Calculated properties

Ti2VPt (#123), at the lattice parameters of Hf2VPt
functional: DFT (PBEsol)
ab-plane ρ × λ: 7.304 10⁻¹⁶ Ω m²
ρ_0 × λ (∥ c): 13.46 10⁻¹⁶ Ω m²

Mg2Y3In (#164)
functional: DFT (PBEsol)
ab-plane ρ × λ: 21.34 10⁻¹⁶ Ω m²
ρ_0 × λ (∥ c): 21.27 10⁻¹⁶ Ω m²
Poisson's ratio from the Hill-averaged bulk and shear moduli: 0.261
longitudinal wave velocity of the polycrystalline aggregate: 4.456 km s⁻¹
v_t (polycrystal): 2.534 km s⁻¹
Debye temperature derived from elastic moduli: 283.0 K

Sc2Au3Ag (#99)
functional: DFT (PBEsol)
ab-plane ρ × λ: 15.32 10⁻¹⁶ Ω m²
ρ_0 × λ (∥ c): 24.14 10⁻¹⁶ Ω m²
Poisson's ratio from the Hill-averaged bulk and shear moduli: 0.320

MoRu2Ni (P-6m2), at 3 GPa
functional: DFT (PBEsol)
ab-plane ρ × λ: 5.357 10⁻¹⁶ Ω m²
ρ_0 × λ (∥ c): 6.238 10⁻¹⁶ Ω m²

YZrAl (#129)
functional: DFT (PBEsol)
ab-plane ρ × λ: 16.79 10⁻¹⁶ Ω m²
ρ_0 × λ (∥ c): 19.97 10⁻¹⁶ Ω m²
Poisson's ratio from the Hill-averaged bulk and shear moduli: 0.346
longitudinal wave velocity of the polycrystalline aggregate: 4.657 km s⁻¹
v_t (polycrystal): 2.257 km s⁻¹
Debye temperature derived from elastic moduli: 261.7 K

MgLaZn2Ga (#119)
functional: DFT (PBEsol)
ab-plane ρ × λ: 15.01 10⁻¹⁶ Ω m²
ρ_0 × λ (∥ c): 14.16 10⁻¹⁶ Ω m²
Poisson's ratio from the Hill-averaged bulk and shear moduli: 0.249
longitudinal wave velocity of the polycrystalline aggregate: 4.511 km s⁻¹
v_t (polycrystal): 2.607 km s⁻¹
Debye temperature derived from elastic moduli: 315.9 K

AgGa2Ge (P4/mmm), on the lattice of MgGa2Ge
functional: r2SCAN meta-GGA
remark: doubtful: it relaxed to a cell whose proportions differ from the given one's by over 8%
ab-plane ρ × λ: 8.095 10⁻¹⁶ Ω m²
ρ_0 × λ (∥ c): 7.259 10⁻¹⁶ Ω m²

Sc3RuAg2 (#123)
functional: DFT (PBEsol)
ab-plane ρ × λ: 12.33 10⁻¹⁶ Ω m²
ρ_0 × λ (∥ c): 9.419 10⁻¹⁶ Ω m²
Poisson's ratio from the Hill-averaged bulk and shear moduli: 0.325
longitudinal wave velocity of the polycrystalline aggregate: 4.876 km s⁻¹
v_t (polycrystal): 2.482 km s⁻¹
Debye temperature derived from elastic moduli: 315.2 K

Nb2GaC (#160)
functional: DFT (PBEsol)
ab-plane ρ × λ: 9.867 10⁻¹⁶ Ω m²
ρ_0 × λ (∥ c): 39.20 10⁻¹⁶ Ω m²

Zn3Al (#139)
functional: r2SCAN meta-GGA
ab-plane ρ × λ: 5.797 10⁻¹⁶ Ω m²
ρ_0 × λ (∥ c): 6.431 10⁻¹⁶ Ω m²

SrAu2MgSn (#119)
functional: DFT (PBEsol)
ab-plane ρ × λ: 12.40 10⁻¹⁶ Ω m²
ρ_0 × λ (∥ c): 15.17 10⁻¹⁶ Ω m²
Poisson's ratio from the Hill-averaged bulk and shear moduli: 0.374
longitudinal wave velocity of the polycrystalline aggregate: 3.240 km s⁻¹
v_t (polycrystal): 1.454 km s⁻¹
Debye temperature derived from elastic moduli: 170.1 K

TiIn (#123), at the lattice parameters of TiAl
functional: DFT-LDA
ab-plane ρ × λ: 9.200 10⁻¹⁶ Ω m²
ρ_0 × λ (∥ c): 14.74 10⁻¹⁶ Ω m²

TaMo5 (#164)
functional: DFT (PBEsol)
ab-plane ρ × λ: 7.416 10⁻¹⁶ Ω m²
ρ_0 × λ (∥ c): 6.960 10⁻¹⁶ Ω m²
Poisson's ratio from the Hill-averaged bulk and shear moduli: 0.309
longitudinal wave velocity of the polycrystalline aggregate: 6.035 km s⁻¹
v_t (polycrystal): 3.174 km s⁻¹
Debye temperature derived from elastic moduli: 422.3 K

MoCu2 (#139), at the lattice parameters of NbCu2
functional: r2SCAN meta-GGA
ab-plane ρ × λ: 6.131 10⁻¹⁶ Ω m²
ρ_0 × λ (∥ c): 12.80 10⁻¹⁶ Ω m²

Ta4WV (P4/mmm)
functional: DFT (PBEsol)
ab-plane ρ × λ: 4.645 10⁻¹⁶ Ω m²
ρ_0 × λ (∥ c): 10.37 10⁻¹⁶ Ω m²
Poisson's ratio from the Hill-averaged bulk and shear moduli: 0.365
longitudinal wave velocity of the polycrystalline aggregate: 4.370 km s⁻¹
v_t (polycrystal): 2.013 km s⁻¹
Debye temperature derived from elastic moduli: 264.9 K

NbWMo4 (P3m1)
functional: DFT (PBEsol)
ab-plane ρ × λ: 7.225 10⁻¹⁶ Ω m²
ρ_0 × λ (∥ c): 7.029 10⁻¹⁶ Ω m²
Poisson's ratio from the Hill-averaged bulk and shear moduli: 0.303
longitudinal wave velocity of the polycrystalline aggregate: 6.118 km s⁻¹
v_t (polycrystal): 3.255 km s⁻¹
Debye temperature derived from elastic moduli: 432.4 K

ZrRh2Pd (#123), at the lattice parameters of TiRh2Pd
functional: r2SCAN meta-GGA
ab-plane ρ × λ: 7.340 10⁻¹⁶ Ω m²
ρ_0 × λ (∥ c): 8.151 10⁻¹⁶ Ω m²

Hf4PtZn (#123)
functional: DFT (PBEsol)
ab-plane ρ × λ: 12.87 10⁻¹⁶ Ω m²
ρ_0 × λ (∥ c): 18.17 10⁻¹⁶ Ω m²
Poisson's ratio from the Hill-averaged bulk and shear moduli: 0.317
longitudinal wave velocity of the polycrystalline aggregate: 3.880 km s⁻¹
v_t (polycrystal): 2.010 km s⁻¹
Debye temperature derived from elastic moduli: 251.3 K

Ga2C (#164)
functional: DFT (PBEsol)
ab-plane ρ × λ: 15.06 10⁻¹⁶ Ω m²
ρ_0 × λ (∥ c): 12.23 10⁻¹⁶ Ω m²

La2PTe (R-3m)
functional: SG4
ab-plane ρ × λ: 18.84 10⁻¹⁶ Ω m²
ρ_0 × λ (∥ c): 35.97 10⁻¹⁶ Ω m²

TaCu2 (#191)
functional: r2SCAN meta-GGA
ab-plane ρ × λ: 30.46 10⁻¹⁶ Ω m²
ρ_0 × λ (∥ c): 7.371 10⁻¹⁶ Ω m²

SrAgCuSi2 (I-4m2)
functional: DFT (PBEsol)
ab-plane ρ × λ: 15.43 10⁻¹⁶ Ω m²
ρ_0 × λ (∥ c): 10.81 10⁻¹⁶ Ω m²
Poisson's ratio from the Hill-averaged bulk and shear moduli: 0.257
longitudinal wave velocity of the polycrystalline aggregate: 5.250 km s⁻¹
v_t (polycrystal): 3.001 km s⁻¹
Debye temperature derived from elastic moduli: 377.2 K

PtPd3 (#139)
functional: r2SCAN meta-GGA
ab-plane ρ × λ: 4.545 10⁻¹⁶ Ω m²
ρ_0 × λ (∥ c): 4.910 10⁻¹⁶ Ω m²
relative total energy (Pm-3m phase taken as zero): 5.59 meV per atom

TiPd2Cd (P4/mmm), on the lattice of TiPd2In
functional: r2SCAN meta-GGA
ab-plane ρ × λ: 10.72 10⁻¹⁶ Ω m²
ρ_0 × λ (∥ c): 9.603 10⁻¹⁶ Ω m²

Ni3In2Ag (P6/mmm)
functional: DFT (PBEsol)
ab-plane ρ × λ: 11.40 10⁻¹⁶ Ω m²
ρ_0 × λ (∥ c): 7.071 10⁻¹⁶ Ω m²
Poisson's ratio from the Hill-averaged bulk and shear moduli: 0.345
longitudinal wave velocity of the polycrystalline aggregate: 4.482 km s⁻¹
v_t (polycrystal): 2.182 km s⁻¹
Debye temperature derived from elastic moduli: 287.3 K

alpha-Ta, +1% strain applied along the [001] axis
functional: DFT (PBEsol)
ab-plane ρ × λ: 4.101 10⁻¹⁶ Ω m²
ρ_0 × λ (∥ c): 4.233 10⁻¹⁶ Ω m²
strain-induced change in total energy: 0.912 meV per atom
uniaxial tensile stress (negative in compression): 1.511 GPa

BaAu (#194)
functional: DFT (PBEsol)
remark: doubtful
ab-plane ρ × λ: 28.79 10⁻¹⁶ Ω m²

CaZnSi2 (R-3m), on the lattice of CaZnGa2
functional: r2SCAN meta-GGA
ab-plane ρ × λ: 9.340 10⁻¹⁶ Ω m²
ρ_0 × λ (∥ c): 32.76 10⁻¹⁶ Ω m²

W2GaSi3 (#99)
functional: DFT (PBEsol)
ab-plane ρ × λ: 14.14 10⁻¹⁶ Ω m²
ρ_0 × λ (∥ c): 49.19 10⁻¹⁶ Ω m²
Poisson's ratio from the Hill-averaged bulk and shear moduli: 0.207
longitudinal wave velocity of the polycrystalline aggregate: 6.358 km s⁻¹
v_t (polycrystal): 3.863 km s⁻¹
Debye temperature derived from elastic moduli: 530.0 K

MoRh (#187)
functional: DFT (PBEsol)
ab-plane ρ × λ: 5.898 10⁻¹⁶ Ω m²
ρ_0 × λ (∥ c): 5.712 10⁻¹⁶ Ω m²

BaCdTe2 (#119), at the lattice parameters of BaCuTe2
functional: DFT (PBEsol)
ab-plane ρ × λ: 63.33 10⁻¹⁶ Ω m²
ρ_0 × λ (∥ c): 43.58 10⁻¹⁶ Ω m²

AuAg (#166)
functional: r2SCAN meta-GGA
ab-plane ρ × λ: 8.295 10⁻¹⁶ Ω m²
ρ_0 × λ (∥ c): 9.870 10⁻¹⁶ Ω m²